crystal	space group	method	theoretical E_gap [eV]
AuBaC4Rb	R3m, no. 160	DD-r2SCANH with spin-orbit coupling	5.00